Simulation summary

ZrTa3Si2Ge2Te4 (Fmm2) was studied in DFT-r2SCAN (remark: doubtful: it includes the strain energy of another functional's geometry), where its mixing energy relative to ZrTa3Si4Te4 and ZrTa3Ge4Te4 in the I4mm structure equals 5.193 meV atom⁻¹.